Calculated properties

splitting of the silicon–hydrogen bond of Si(SiH<sub>3</sub>)<sub>3</sub>–H (a cluster mimicking silicon) by HF dissolved in water, 6 extra explicit H2O, [etchant] = 1 M, associative pathway
functional: LC-ωPBE-D3(BJ)/SMD//B3LYP-D4
remark: this method missed its lab check
ΔG of the reactant complex vs. separated reactants (25 °C): 25.0 kJ/mol
Gibbs free energy change for forming the intermediate adduct from the separated reactants at 25 °C: 93.2 kJ/mol
relative Gibbs energy of TS2 (Si-H cleavage and H transfer, 25 °C, separated reactants = 0): 100.2 kJ/mol
Gibbs energy ΔG of the post-reactive complex relative to the reactants at infinite separation (25 °C): -11.9 kJ/mol

aqueous-phase reaction of F⁻ with SiF<sub>3</sub>-SiH<sub>2</sub>OH (Si cluster model) that breaks the Si-Si bond, 3 extra explicit H2O, [etchant] = 1 M, associative pathway
functional: DLPNO-CCSD(T)/CBS//B3LYP-D4 plus ωB97M-V/SMD solvation
remark: this method missed its lab check
ΔG of the reactant complex vs. separated reactants (25 °C): 8.4 kJ/mol
Gibbs free energy of the first transition state (Si-F bond formation) relative to the separated reactants at 25 °C: 9.2 kJ/mol
ΔG(INT1, adduct) at 25 °C relative to separated reactants: -26.0 kJ/mol
Gibbs energy of the second transition state relative to the separated reactants (Si-O forms, Si-Si breaks and H transfer, 25 °C): 65.1 kJ/mol
Gibbs free energy of the second intermediate (bond cleaved, new group on the central atom) relative to the separated reactants at 25 °C: 29.9 kJ/mol
ΔG‡ of TS3 (step with 4 H transfers) with respect to the separated reactants at 25 °C: 44.8 kJ/mol

aqueous wet-etch step in which two HF together break the W-O bond of the WO<sub>3</sub> model WO<sub>2</sub>(OH)-OWO<sub>2</sub>OH, extra explicit H2O: 3, etchant: 1 mol/L, preassociated, pathway: metal binds incoming ligand first
functional: ωB97M-V/C-PCM//B3LYP-D4
remark: this method missed its lab check; includes the metal's uptake of water; the metal may hold too few waters; forms with a further bridge, which can be much lower, were left out
ΔG of the reactant complex vs. separated reactants (25 °C): -31.9 kJ/mol
activation free energy ΔG‡ from the isolated reactants to TS1 at 25 °C (H transfer with formation of the W-F bond): -40.0 kJ/mol
free-energy difference at 25 °C (first intermediate, with the bond intact and a non-water entering group attached to the metal, minus separated reactants): -99.8 kJ/mol
ΔG‡(TS2, H transfer) measured from the separated reactants at 25 °C: -50.7 kJ/mol
Gibbs free energy of the second intermediate (bond intact, new non-water ligand on the metal) relative to the separated reactants at 25 °C: -60.4 kJ/mol
Gibbs free energy of TS3 (W-O bond cleavage) relative to the separated reactants at 25 °C: -34.7 kJ/mol

aqueous cleavage of the Si-H bond of SiH-H on an edge of a ten-atom cage cut from silicon and capped with H, as on a (100) face (a cluster model of silicon) by F⁻ with NH4⁺, direct reaction with 1 M pre-associated etchant without forming an adduct, 3 extra explicit solvent waters
functional: PBE0-D3(BJ)/SMD//B3LYP-D4
remark: this method missed its lab check
ΔG of the reactant complex vs. separated reactants (25 °C): 25.2 kJ/mol
free energy barrier measured from the isolated reactants at 25 °C for forming Si–F and breaking Si–H with H transfer: 92.2 kJ/mol
Gibbs energy ΔG of the post-reactive complex relative to the reactants at infinite separation (25 °C): -4.4 kJ/mol

hydrolytic cleavage of the zirconium–oxygen bond of the ZrO<sub>2</sub> model compound Zr(OH)<sub>3</sub>-OZr(OH)<sub>3</sub> by H<sub>3</sub>O⁺ in aqueous acid, without additional explicit water molecules, etchant 1 mol L⁻¹, hydrolysis route
functional: LC-ωPBE-D3(BJ)/SMD//B3LYP-D4
remark: this method missed its lab check; includes the metal's uptake of water; the metal may hold too few waters; with so few waters the separated reactants lie too high, so the etchant seems too reactive; forms with a further bridge, which can be much lower, were left out
ΔG of the reactant complex vs. separated reactants (25 °C): -91.9 kJ/mol
free energy barrier to Zr–O bond breaking measured from the isolated reactants at 25 °C: -34.2 kJ/mol
Gibbs energy ΔG of the post-reactive complex relative to the reactants at infinite separation (25 °C): -36.3 kJ/mol

aqueous cleavage of the Si-O bond of Si(SiH3)3-OH (a cluster model of silicon) by acid hydrolysis with H3O⁺, 3 extra explicit H2O, [etchant] = 1 M, associative pathway
functional: ωB97M-V/C-PCM//B3LYP-D4
remark: this method missed its lab check; probably too high, as the hydronium must stay beside the bond
ΔG of the reactant complex vs. separated reactants (25 °C): 33.4 kJ/mol
Gibbs free energy change for forming the intermediate adduct from the separated reactants at 25 °C: 67.7 kJ/mol
Gibbs energy ΔG of the post-reactive complex relative to the reactants at infinite separation (25 °C): 30.7 kJ/mol

aqueous-phase acidic hydrolysis of the silicon–nitrogen bond by H<sub>3</sub>O⁺ in silicon nitride modeled as the Si(NH<sub>2</sub>)<sub>3</sub>-NH<sub>2</sub> cluster, no further explicit solvent waters, etchant at 1 M, associative pathway
functional: LC-ωPBE-D3(BJ)/SMD//B3LYP-D4
remark: this method missed its lab check; with so few waters the separated reactants lie too high, so the etchant seems too reactive
ΔG of the reactant complex vs. separated reactants (25 °C): -103.7 kJ/mol
activation free energy ΔG‡ from the isolated reactants to TS1 at 25 °C (H transfer with formation of the Si-O bond): -44.0 kJ/mol
Gibbs free energy change for forming the intermediate adduct from the separated reactants at 25 °C: -168.4 kJ/mol
ΔG‡(TS2) with respect to the separated reactants for Si–N bond scission at 25 °C: -127.0 kJ/mol
Gibbs energy ΔG of the post-reactive complex relative to the reactants at infinite separation (25 °C): -153.6 kJ/mol

the aqueous cleavage of the Si-O bond of Si(OH)-O at a corner of the cage Si4O6, whose other corners bear H (a cluster model of SiO2) by water (helped by H3PO4), 3 further explicit waters, etchant at 1 mol/L, associative path
functional: PBE0-D3(BJ)/SMD//B3LYP-D4
remark: this method missed its lab check
ΔG of the reactant complex vs. separated reactants (25 °C): 12.3 kJ/mol
Gibbs free energy of the first transition state (Si-O bond formation) relative to the separated reactants at 25 °C: 47.9 kJ/mol
Gibbs free energy change for forming the intermediate adduct from the separated reactants at 25 °C: 41.4 kJ/mol
free energy at 25 °C of the transition state TS2 for Si–O cleavage with 2-fold H transfer relative to the reactants at infinite separation: 57.7 kJ/mol
Gibbs energy ΔG of the post-reactive complex relative to the reactants at infinite separation (25 °C): -46.1 kJ/mol